Within DFT (LDA), FeCu₃Ni₃ (I4mm) is found to have a total magnetic moment per atom of 0.43 μ_B/atom.

Within WC, CMn₂ (C2/m) (spins up-up-down-down) is found to have a total magnetic moment per atom of 0.00 μ_B/atom.

Fe2Ir4Pt3 (C2/m) (on the lattice of Fe2Ir4Ni3) was studied in DFT-HSE06, where its total magnetic moment per atom equals 0.87 μ_B/atom.

Within optB86b-vdW, Ce₂AsCl₂I (P4mm) (+3% uniaxial strain along [001]) is found to have a total magnetic moment per atom of 0.31 μ_B/atom.

Within MS0, CrNi₆Si (P4/mmm) is found to have a total magnetic moment per atom of 0.54 μ_B/atom.

Within DFT-PBEsol, ε-triiron carbide (-0.75% biaxial strain in the (0001) plane) is found to have a total magnetic moment per atom of 1.34 μ_B/atom. In the lab, unstrained Fe3C (cementite, Pnma) shows a saturation moment per atom of 1.2 μB (291 K, average per Fe atom at 18 C).

Within LDA (VWN), A15 vanadium-gallium (remark: doubtful) is found to have a total magnetic moment per atom of 0.00 μ_B/atom.

DyIrAl₂ (Cmcm) (on the lattice of DyNiAl2) was studied in DFT-PBEsol, where its total magnetic moment per atom equals 1.23 μ_B/atom.

Within DFT-r2SCAN, MgTaCo₄Ga₂ (P4/mmm) (+2.25% uniaxial strain along [110]) is found to have a total magnetic moment per atom of 0.20 μ_B/atom.

Co₅Al (Amm2) (spins ferromagnetic) was studied in DFT-PBEsol, where its total magnetic moment per atom equals 1.17 μ_B/atom.

Within DFT-r2SCAN, Ta₂VFe₃ (R-3m) (+4.5% biaxial strain in the (0001) plane, other dimensions held) (remark: doubtful) is found to have a total magnetic moment per atom of 1.02 μ_B/atom.

Within DFT-r2SCAN, NpH2 (Fm-3m) (+1.6% biaxial strain in the (001) plane) (remark: not the ground state) is found to have a total magnetic moment per atom of 1.24 μ_B/atom.